Computed values

Q: What does DD-r2SCAN give for a F(O) center in monoclinic HfO2 (O site with Hf coordination number 3 and average bond distance 2.08 Å, supercell moment 0 μB for charge +1, 1 μB for charge 0) (remark: from an extrapolated curve; such values missed their lab check)?
A: The ΔE_rel at q = 0, initial geometry q = +1 is 0.86 eV and the mean number of phonons emitted (Huang–Rhys factor) on relaxing in charge state 0 from the charge +1 geometry is 22.

Q: What does DD-r2SCAN give for an Ir(Si) center in 4H-SiC (at the h site of Si, total magnetic moment 2 μ_B for q = -1 and 3 μ_B for q = -2) (remark: such values missed their lab check)?
A: The ΔE_rel at q = -1, initial geometry q = -2 is 0.29 eV, the mean number of phonons emitted (Huang–Rhys factor) on relaxing in charge state -1 from the charge -2 geometry is 3.6, the effective mode energy in charge state -1, one-dimensional -1/-2 configuration coordinate is 70 meV, the ΔE_rel at q = -2, initial geometry q = -1 is 0.29 eV, the mean number of phonons emitted (Huang–Rhys factor) on relaxing in charge state -2 from the charge -1 geometry is 3.6 and the effective mode energy in charge state -2, one-dimensional -1/-2 configuration coordinate is 71 meV.

Task: estimate the HSE result for the H(i)-Au(Si) complex in diamond cubic Si (space group Fd-3m) (spin state with total moment 1 μB for defect charge +1 and 2 μB for defect charge 0) (remark: the spin is unsure; such values missed their lab check).
Answer: ΔE_rel at q = +1, initial geometry q = 0 0.09 eV, mean number of phonons emitted (Huang–Rhys factor) on relaxing in charge state +1 from the charge 0 geometry 4.2, effective mode energy in charge state +1, one-dimensional +1/0 configuration coordinate 21 meV, ΔE_rel at q = 0, initial geometry q = +1 0.10 eV, mean number of phonons emitted (Huang–Rhys factor) on relaxing in charge state 0 from the charge +1 geometry 4.5 and effective mode energy in charge state 0, one-dimensional +1/0 configuration coordinate 21 meV

Q: What does HISS give for an As(N) center in β-Si3N4 (space group P63/m) (N site with Si coordination number 3 and average bond distance 1.74 Å, supercell moment 0 μB for charge 0, 1 μB for charge -1) (remark: one charge is never the lowest (negative U); such values missed their lab check)?
A: The ΔE_rel at q = 0, initial geometry q = -1 is 2.01 eV, the mean number of phonons emitted (Huang–Rhys factor) on relaxing in charge state 0 from the charge -1 geometry is 40, the effective mode energy in charge state 0, one-dimensional 0/-1 configuration coordinate is 47 meV, the effective mode energy in charge state -1, one-dimensional 0/-1 configuration coordinate is 48 meV and the luminescence band width at 0 K for capture of a hole by the defect with charge -1 is 0.78 eV.

Task: estimate the r²SCAN result for the V(Ga)-Mn(Ga) complex in wurtzite GaN (space group P63mc) (spin state with total moment 3 μB for defect charge -2 and 4 μB for defect charge -3) (remark: such values missed their lab check).
Answer: ΔE_rel at q = -2, initial geometry q = -3 0.52 eV, mean number of phonons emitted (Huang–Rhys factor) on relaxing in charge state -2 from the charge -3 geometry 11, effective mode energy in charge state -2, one-dimensional -2/-3 configuration coordinate 40 meV, ΔE_rel at q = -3, initial geometry q = -2 0.63 eV, mean number of phonons emitted (Huang–Rhys factor) on relaxing in charge state -3 from the charge -2 geometry 14 and effective mode energy in charge state -3, one-dimensional -2/-3 configuration coordinate 40 meV

Q: What does DD-r2SCAN give for a Fe(i) center in α-quartz SiO2 (overall spin moment 3 μB when the defect charge is -1, 2 μB when it is -2, metastable arrangement when it is -1) (remark: such values missed their lab check)?
A: The ΔE_rel at q = -1, initial geometry q = -2 is 1.38 eV, the mean number of phonons emitted (Huang–Rhys factor) on relaxing in charge state -1 from the charge -2 geometry is 53, the effective mode energy in charge state -1, one-dimensional -1/-2 configuration coordinate is 21 meV, the ΔE_rel at q = -2, initial geometry q = -1 is 1.47 eV, the mean number of phonons emitted (Huang–Rhys factor) on relaxing in charge state -2 from the charge -1 geometry is 63 and the effective mode energy in charge state -2, one-dimensional -1/-2 configuration coordinate is 19 meV.